Computed values

* IrAuZn₂ [P4/mmm], Ir-193 Mossbauer data: r2SCAN quadrupolar splitting for Ir 0.03 mm/s
* Ti4Ir2Cu3 [P-3m1], 193Ir Mössbauer spectrum: r2SCAN quadrupolar splitting for Ir 0.96 mm/s, principal EFG component Vzz at the Ir site 6.24 ×10²¹ V/m², asymmetry parameter η of the Ir EFG tensor 0.07